Computed values

Y₇Ni₄Sb₃Te₆ in P31m by r2SCAN+rVV10 => compression modulus 52 GPa
Pd₄Hg₅Sb in Cmmm by r2SCAN => mean atomic volume 19.0 Å3/atom
Y₃Pd₂ in P4/mbm by r2SCAN => mean atomic volume 24.1 Å3/atom
Ti₇S₆ in P6₃/mmc by r2SCAN+D4 => D_calc 4.15 g cm⁻³, formation energy with respect to competing phases 242 meV per atom, electronic DOS g(E_F) 0.49 per eV per atom
Mg₈Ni₇RuRh₈In₈ in I4̄m2 by r2SCAN => formation energy per atom -0.39 eV atom⁻¹
Zr₂WOs₃ in R3̄m, (213̄1) face by r2SCAN => surface energy σ 2.84 J m⁻²
NpHfC₂ in R3̄m by r2SCAN => ⟨γ⟩_Wulff 1.51 J m⁻², Wulff area fraction of the main facet family 100 %, flatness of the equilibrium crystal habit 1, elongation of the Wulff shape 1.04, sphericity of the equilibrium crystal shape 0.81, energy of formation of a 5 nm nanocrystal -0.443 eV atom⁻¹
Fe₃SnGe in R3̄m, (0001) face by r2SCAN => surface energy σ 0.97 J m⁻²